Simulation summary

formula	case	theory	remark	log10 of the equilibrium fractional coverage by the intact molecule, ignoring reactions (250 °C)
pristine W(110)	(cyclopentadienyl)tris(dimethylamido)zirconium adsorbed on a full inhibitor layer of (dimethylamino)trimethylsilane (bound by SiMe3(NMe2) → SiC5H14N* + ½ H2; 2.0 per nm²), 1.48 nm² supercell, gas pressure 10 Pa	transition-state theory on r2SCAN+rVV10	not checked against measurements; with estimated vibrations	-8.6
pristine Ru(0001)	(1-ethyl-1,4-cyclohexadiene)(ethylbenzene)ruthenium adsorbed on a full inhibitor layer of (dimethylamino)trimethylsilane (bound by SiMe3(NMe2) → SiC5H14N* + ½ H2; 1.9 per nm²), 1.57 nm² supercell, gas pressure 10 Pa	transition-state theory on r2SCAN+rVV10	not checked against measurements; with estimated vibrations	-8.6